Calculated properties

Task: estimate the r²SCAN result for monoclinic GeP [C2/m].
Answer: elastic shear modulus 20 GPa and Young modulus 47 GPa

Q: What does r²SCAN give for orthorhombic TcMg₂O₄ [Imm2, No. 44]?
A: The elastic shear modulus is 67 GPa and the Young modulus is 174 GPa.

Q: What does r²SCAN give for hexagonal Fe₆Mn [P6̄m2, No. 187]?
A: The elastic shear modulus is 62 GPa and the Young modulus is 164 GPa.

Q: What does r²SCAN give for tetragonal CdLu₂S₄ [I4̄2d, No. 122]?
A: The elastic shear modulus is 35 GPa and the Young modulus is 86 GPa.

Task: estimate the r²SCAN result for TaVMn2Sb2 [P-4m2].
Answer: elastic shear modulus 61 GPa and Young modulus 151 GPa

Q: What does r²SCAN give for Zr2TaNb2Mn6Fe2Al2 [I-4]?
A: The elastic shear modulus is 82 GPa and the Young modulus is 196 GPa.

Task: estimate the r²SCAN+rVV10 result for cubic AlLa₃O [Pm3̄m, No. 221].
Answer: elastic shear modulus 42.3 GPa and Young modulus 106 GPa

Task: estimate the r²SCAN+U result for tetragonal TiCrO₄ [I4₁/a, No. 88].
Answer: elastic shear modulus 117 GPa and Young modulus 303 GPa

Q: What does r²SCAN give for trigonal Co₄Fe₃Ti₂Si₃ [P3̄m1, No. 164]?
A: The elastic shear modulus is 116 GPa and the Young modulus is 298 GPa.

Task: estimate the PBEsol result for NaSrNb3Te3O18 [P-3m1].
Answer: elastic shear modulus 83.5 GPa and Young modulus 195 GPa

Task: estimate the r²SCAN result for hexagonal Be₆Zr₄Sc₂Si₃B₃ [P6̄2m, No. 189].
Answer: elastic shear modulus 127 GPa and Young modulus 294 GPa

Q: What does r²SCAN+rVV10 give for triclinic Cs₁₀CrO₅N₁₅F [P1, No. 1]?
A: The elastic shear modulus is 5 GPa and the Young modulus is 14 GPa.

Task: estimate the r²SCAN result for monoclinic Mo₂ZnO₇ [C2/c, No. 15].
Answer: elastic shear modulus 54 GPa and Young modulus 135 GPa

Q: What does r²SCAN give for tetragonal Mn₂YGe₂ [I4/mmm, No. 139]?
A: The elastic shear modulus is 51 GPa and the Young modulus is 128 GPa.

Q: What does r²SCAN+U+rVV10 give for triclinic AlIn₄Fe₆MnO₁₈ [P1, No. 1]?
A: The elastic shear modulus is 80 GPa and the Young modulus is 211 GPa.

Q: What does r²SCAN give for monoclinic Al₃FeCeSi [P2₁/m, No. 11]?
A: The elastic shear modulus is 58.9 GPa and the Young modulus is 143 GPa.

Task: estimate the r²SCAN+U result for monoclinic VTi₂O₆ [Cc, No. 9].
Answer: elastic shear modulus 106 GPa and Young modulus 271 GPa

Q: What does r²SCAN give for HfMo4C5 [P63/mmc]?
A: The elastic shear modulus is 230 GPa and the Young modulus is 562 GPa.

Q: What does PBEsol give for tetragonal PdMgCa₄Si₂ [I4/mcm, No. 140]?
A: The elastic shear modulus is 31 GPa and the Young modulus is 76 GPa.

Q: What does r²SCAN give for orthorhombic bismuth orthoniobate (BiNbO₄) [Cmc2₁, No. 36]?
A: The elastic shear modulus is 43 GPa and the Young modulus is 108 GPa.

Task: estimate the r²SCAN result for Ti2N2Se [P63/mmc].
Answer: elastic shear modulus 66 GPa and Young modulus 174 GPa

Task: estimate the r²SCAN+U result for monoclinic VAlSiBO₆ [P2₁/c, No. 14].
Answer: elastic shear modulus 126 GPa and Young modulus 313 GPa

Q: What does r²SCAN give for Cr3B7O13Br [F-43c]?
A: The elastic shear modulus is 108 GPa and the Young modulus is 267 GPa.

Q: What does r²SCAN give for tetragonal PdNi [P4/mmm, No. 123]?
A: The elastic shear modulus is 68 GPa and the Young modulus is 183 GPa.